Computed values

Within r2SCAN+rVV10, monoclinic CaGeBr₄ (space group C2, no. 5) is found to have a valence band DOS mass of 2.2 m₀, a N_v at 300 K of 8.4e+19 cm⁻³ and an energy offset between the first and second valence bands of 1.09 eV.

Within r2SCAN+rVV10, C8H7BaNO5 (space group P-1) is found to have a valence band DOS mass of 16 m₀, a N_v at 300 K of 1.6e+21 cm⁻³ and an energy offset between the first and second valence bands of 0.01 eV.

Within r2SCAN+rVV10, monoclinic LiSO₃F (space group C2/m, no. 12) is found to have a valence band DOS mass of 8.2 m₀, a N_v at 300 K of 5.9e+20 cm⁻³ and an energy offset between the first and second valence bands of 0.05 eV.

Within r2SCAN+rVV10, monoclinic C₇H₁₂AgNO₃S (space group C2, no. 5) is found to have a valence band DOS mass of 4.6 m₀, a N_v at 300 K of 2.5e+20 cm⁻³ and an energy offset between the first and second valence bands of 0.18 eV.

Within r2SCAN+rVV10, monoclinic TaFeTe₂ (space group Cm, no. 8) is found to have a valence band DOS mass of 3.7 m₀, a N_v at 300 K of 1.7e+20 cm⁻³ and a valence-band separation E_v1 − E_v2 within the VBM spin channel of 0.17 eV.

monoclinic IrF₃ (space group C2/m, no. 12) was studied in r2SCAN+rVV10, where its valence band DOS mass equals 10 m₀, its N_v at 300 K equals 8.4e+20 cm⁻³ and its energy offset between the first and second valence bands equals 0.22 eV.

monoclinic TiUCl₆ (space group C2/m, no. 12) was studied in r2SCAN+U+rVV10, where its valence band DOS mass equals 4.9 m₀, its N_v at 300 K equals 2.7e+20 cm⁻³ and its valence-band separation E_v1 − E_v2 within the VBM spin channel equals 0.00 eV.

monoclinic Co(C₁₀H₈N₂)(C₂O₄) (space group C2, no. 5) was studied in r2SCAN+rVV10, where its valence band DOS mass equals 6.9 m₀, its N_v at 300 K equals 4.5e+20 cm⁻³ and its valence-band separation E_v1 − E_v2 within the VBM spin channel equals 0.17 eV.

triclinic ReSeS (space group P1̄, no. 2) was studied in r2SCAN+rVV10, where its valence band DOS mass equals 2.2 m₀, its N_v at 300 K equals 8.4e+19 cm⁻³ and its energy offset between the first and second valence bands equals 0.09 eV.

monoclinic SnPd₂O₆ (space group C2/m, no. 12) was studied in r2SCAN+rVV10, where its valence band DOS mass equals 5.1 m₀, its N_v at 300 K equals 2.9e+20 cm⁻³ and its energy offset between the first and second valence bands equals 0.33 eV.

GaAlS3 (space group C2/m) was studied in r2SCAN+rVV10, where its valence band DOS mass equals 7.4 m₀, its N_v at 300 K equals 5.1e+20 cm⁻³ and its energy offset between the first and second valence bands equals 0.50 eV.

triclinic Bi₂BaF₁₂ (space group P1, no. 1) was studied in r2SCAN+rVV10, where its valence band DOS mass equals 17 m₀, its N_v at 300 K equals 1.7e+21 cm⁻³ and its energy offset between the first and second valence bands equals 0.01 eV.

Within r2SCAN+rVV10, orthorhombic AlGeI (space group Cmcm, no. 63) is found to have a valence band DOS mass of 0.76 m₀, a N_v at 300 K of 1.7e+19 cm⁻³ and an energy offset between the first and second valence bands of 1.11 eV.

Within r2SCAN+rVV10, orthorhombic LiCsO (space group Cmce, no. 64) is found to have a valence band DOS mass of 6.8 m₀, a N_v at 300 K of 4.5e+20 cm⁻³ and an energy offset between the first and second valence bands of 0.00 eV.

Within r2SCAN+rVV10, monoclinic AgHI (space group C2/m, no. 12) is found to have a valence band DOS mass of 5.1 m₀, a N_v at 300 K of 2.8e+20 cm⁻³ and an energy offset between the first and second valence bands of 0.00 eV.

Within r2SCAN+rVV10, C14H14AgN5O3 (space group P2/c) is found to have a valence band DOS mass of 8.6 m₀, a N_v at 300 K of 6.3e+20 cm⁻³ and an energy offset between the first and second valence bands of 0.00 eV.

monoclinic Sn₂CdO₂Br₂ (space group C2/m, no. 12) was studied in r2SCAN+rVV10, where its valence band DOS mass equals 4.0 m₀, its N_v at 300 K equals 2e+20 cm⁻³ and its energy offset between the first and second valence bands equals 0.51 eV.

Within r2SCAN+U+rVV10, triclinic AuCoF₆ (space group P1̄, no. 2) is found to have a valence band DOS mass of 9.8 m₀, a N_v at 300 K of 7.8e+20 cm⁻³ and a valence-band separation E_v1 − E_v2 within the VBM spin channel of 0.28 eV.

Within r2SCAN+rVV10, monoclinic InBrCl₄ (space group C2/c, no. 15) is found to have a valence band DOS mass of 8.2 m₀, a N_v at 300 K of 5.9e+20 cm⁻³ and an energy offset between the first and second valence bands of 0.00 eV.

Within r2SCAN+rVV10, C12H10Cl2CsN2O4 (space group P-1) is found to have a valence band DOS mass of 5.8 m₀, a N_v at 300 K of 3.5e+20 cm⁻³ and an energy offset between the first and second valence bands of 0.90 eV.

Within r2SCAN+rVV10, SrCaI4 (space group P2/m) is found to have a valence band DOS mass of 1.1 m₀, a N_v at 300 K of 3e+19 cm⁻³ and an energy offset between the first and second valence bands of 0.21 eV.

Within r2SCAN+rVV10, monoclinic NpCuI₆ (space group C2/m, no. 12) is found to have a valence band DOS mass of 4.7 m₀, a N_v at 300 K of 2.6e+20 cm⁻³ and a valence-band separation E_v1 − E_v2 within the VBM spin channel of 0.00 eV.

Within r2SCAN+U+rVV10, triclinic MnPbGe₂Cl₈ (space group P1̄, no. 2) is found to have a valence band DOS mass of 4.9 m₀, a N_v at 300 K of 2.7e+20 cm⁻³ and a valence-band separation E_v1 − E_v2 within the VBM spin channel of 0.14 eV.

monoclinic NiICl (space group C2/m, no. 12) was studied in r2SCAN+U+rVV10, where its valence band DOS mass equals 3.1 m₀, its N_v at 300 K equals 1.4e+20 cm⁻³ and its valence-band separation E_v1 − E_v2 within the VBM spin channel equals 0.17 eV.